We ran r2SCAN+D3(BJ) on ZrHf2S4Se2 [C2/m] and found that its lattice constant a is 13.55 Å, its lattice constant b is 3.680 Å, its lattice constant c is 8.745 Å and its β of the conventional cell is 105.3 °. When a neutral Cu vacancy in Cu3N [Pm-3m] (32-atom cell, N-rich) is calculated with PBE (remark: doubtful: it includes the strain energy of another functional's geometry), the formation energy is 0.5 eV.